First-principles data

Q: What does PW6B95-D3(BJ)//ωB97X-D3(BJ) give for the post-reaction complex for the gas-phase ligand metathesis NiHCl + AlH3 → NiH2 + AlH2Cl (triplet multiplicity) (remark: not checked against measurements)?
A: The H_rel (298 K, separated reactants as zero) is -170.8 kJ/mol.

Q: What does ωB97M-V//ωB97X-D3(BJ) give for the reactant complex of the gas-phase abstraction Rh(MeCp)(chd) + NH2 → Rh(cyclo[C(CH2)CHCHCHCH])(chd) + NH3 (doublet; chd: 1,3-cyclohexadiene) (remark: not checked against measurements)?
A: The H_rel (298 K, separated reactants as zero) is -0.6 kJ/mol.

Task: estimate the PBE0-D3(BJ)//ωB97X-D3(BJ) result for the product complex of the gas-phase protolysis NiCp2 + CH3CH2OH → Ni(CH3CH2O)Cp + CpH (triplet multiplicity) (remark: not checked against measurements).
Answer: H_rel (298 K, separated reactants as zero) 56.8 kJ/mol

Q: What does PW6B95-D3(BJ)//ωB97X-D3(BJ) give for the pre-reactive complex for gas-phase ligand exchange between YCl3 and AlH(CH3)2 to form YHCl2 and Al(CH3)2Cl (singlet spin state) (remark: not checked against measurements)?
A: The H_rel (298 K, separated reactants as zero) is -138.2 kJ/mol.

Task: estimate the r2SCAN-D4//ωB97X-D3(BJ) result for the pre-reactive complex for gas-phase ligand exchange between NbHCl4 and BH3 to form NbH2Cl3 and BH2Cl (singlet spin state) (remark: not checked against measurements).
Answer: H_rel (298 K, separated reactants as zero) -133.9 kJ/mol

Task: estimate the r2SCAN-D4//ωB97X-D3(BJ) result for the reactant complex of the gas-phase ligand exchange Ti(N(CH3)2)4 + AlI3 → Ti(N(CH3)2)3I + Al(N(CH3)2)I2 (singlet spin state) (remark: not checked against measurements).
Answer: H_rel (298 K, separated reactants as zero) -162.2 kJ/mol

Task: estimate the r2SCAN-D4//ωB97X-D3(BJ) result for the reactant complex of the gas-phase abstraction Sc(acac)3 + CH3 → Sc(CH3C(O)CHC(CH2)O)(acac)2 + CH4 (doublet; acac: acetylacetonate) (remark: not checked against measurements).
Answer: H_rel (298 K, separated reactants as zero) -7.7 kJ/mol

Task: estimate the r2SCAN-D4//ωB97X-D3(BJ) result for the product complex of the gas-phase ligand exchange Rh(acac)(cod) + SiH3N(CH3)2 → Rh(N(CH3)2)(cod) + SiH3OC(CH3)(CHC(CH3)(O)) (singlet; acac: acetylacetonate, cod: 1,5-cyclooctadiene) (remark: not checked against measurements).
Answer: H_rel (298 K, separated reactants as zero) -29.8 kJ/mol

Q: What does PBE0-D3(BJ)//ωB97X-D3(BJ) give for the reactant complex of the gas-phase abstraction Rh(MeCp)(chd) + CH3 → Rh(cyclo[CH2CHCHCHCHCH])(MeCp) + CH4 (doublet; chd: 1,3-cyclohexadiene) (remark: not checked against measurements)?
A: The H_rel (298 K, separated reactants as zero) is -29.6 kJ/mol.

Task: estimate the PW6B95-D3(BJ)//ωB97X-D3(BJ) result for the pre-reactive complex for the protonolysis reaction MoOCl4 + PH3 → MoO(PH2)Cl3 + HCl in the gas phase (singlet spin state) (remark: not checked against measurements).
Answer: H_rel (298 K, separated reactants as zero) -37.9 kJ/mol

Q: What does PBE0-D3(BJ)//ωB97X-D3(BJ) give for the pre-reactive complex for gas-phase ligand exchange between NiCl2 and SiH(CH3)3 to form NiHCl and SiCl(CH3)3 (triplet multiplicity) (remark: not checked against measurements)?
A: The H_rel (298 K, separated reactants as zero) is -65.4 kJ/mol.

Task: estimate the PBE0-D3(BJ)//ωB97X-D3(BJ) result for the pre-reactive complex for gas-phase ligand exchange between NbH3F2 and AlH3 to form NbH4F and AlH2F (singlet spin state) (remark: not checked against measurements).
Answer: H_rel (298 K, separated reactants as zero) -117.7 kJ/mol

Task: estimate the PBE0-D3(BJ)//ωB97X-D3(BJ) result for the reactant complex of the gas-phase abstraction Rh(cod)Cp + F → Rh(cyclo[CH2CH2CHCHCH2CHCHCH])Cp + HF (doublet; cod: 1,5-cyclooctadiene) (remark: not checked against measurements).
Answer: H_rel (298 K, separated reactants as zero) -188.7 kJ/mol

Task: estimate the PW6B95-D3(BJ)//ωB97X-D3(BJ) result for the reactant complex of the gas-phase ligand exchange WH2Cp2 + AlI3 → WHCp2I + AlHI2 (singlet spin state) (remark: not checked against measurements).
Answer: H_rel (298 K, separated reactants as zero) -153.4 kJ/mol

Task: estimate the PW6B95-D3(BJ)//ωB97X-D3(BJ) result for the product complex of the gas-phase ligand exchange Ni(CH2CHCH2)2 + GeH4 → NiH(CH2CHCH2) + GeH3CH2CHCH2 (singlet) (remark: not checked against measurements).
Answer: H_rel (298 K, separated reactants as zero) 16.5 kJ/mol

Task: estimate the PW6B95-D3(BJ)//ωB97X-D3(BJ) result for the pre-reactive complex in the gas-phase reaction of InCl3 with (CH3)3CNH2 forming In((CH3)3CNH)Cl2 and HCl (singlet spin state) (remark: not checked against measurements).
Answer: H_rel (298 K, separated reactants as zero) -135.2 kJ/mol

Task: estimate the r2SCAN-D4//ωB97X-D3(BJ) result for the post-reaction complex for the gas-phase ligand metathesis RuF5 + SiH(CH3)3 → RuHF4 + SiF(CH3)3 (quartet state) (remark: not checked against measurements).
Answer: H_rel (298 K, separated reactants as zero) -244.7 kJ/mol

Task: estimate the r2SCAN-D4//ωB97X-D3(BJ) result for an intermediate of the gas-phase silylation Ta((CH3)3CN)(N(CH3)2)3 + SiHCl3 → Ta((CH3)3CN)(N(CH3)2)2(SiCl3) + HN(CH3)2 (total spin 0, its only reacting bonds being the reactant-side Ta-N and the product-side H-N) (remark: not checked against measurements).
Answer: H_rel (298 K, separated reactants as zero) 10.4 kJ/mol

Task: estimate the PBE0-D3(BJ)//ωB97X-D3(BJ) result for the product complex of the gas-phase ligand exchange WH3F3 + AlH3 → WH4F2 + AlH2F (singlet) (remark: not checked against measurements).
Answer: H_rel (298 K, separated reactants as zero) -254.9 kJ/mol

Task: estimate the r2SCAN-D4//ωB97X-D3(BJ) result for the product complex of the gas-phase ligand exchange Rh(hfac)(CO)2 + AlH(CH3)2 → RhH(CO)2 + Al(hfac)(CH3)2 (singlet; hfac: hexafluoroacetylacetonate) (remark: not checked against measurements).
Answer: H_rel (298 K, separated reactants as zero) -217.5 kJ/mol

Q: What does PW6B95-D3(BJ)//ωB97X-D3(BJ) give for the product complex of the gas-phase ligand exchange Ti(CH3)2Cp2 + BH3 → TiH(CH3)Cp2 + BH2CH3 (singlet spin state) (remark: not checked against measurements)?
A: The H_rel (298 K, separated reactants as zero) is -187.7 kJ/mol.

Task: estimate the PBE0-D3(BJ)//ωB97X-D3(BJ) result for an intermediate of the gas-phase silylation Ir(cod)Cp + SiH4 → Ir(SiH3)(cod) + CpH (singlet, whose only reacting bonds are the old Ir-C and the new Ir-Si; cod: 1,5-cyclooctadiene) (remark: not checked against measurements).
Answer: H_rel (298 K, separated reactants as zero) 38.9 kJ/mol

Q: What does PBE0-D3(BJ)//ωB97X-D3(BJ) give for the reactant complex of the gas-phase protolysis Sc(Me-amd)Cp2 + HCl → Sc(Me-amd)CpCl + CpH (singlet; Me-amd: N,N'-dimethylacetamidinate) (remark: not checked against measurements)?
A: The H_rel (298 K, separated reactants as zero) is -39.3 kJ/mol.

Task: estimate the PW6B95-D3(BJ)//ωB97X-D3(BJ) result for the product complex of the gas-phase protolysis Hf(CH3O)3I + HI → Hf(CH3O)2I2 + CH3OH (singlet) (remark: not checked against measurements).
Answer: H_rel (298 K, separated reactants as zero) -79.8 kJ/mol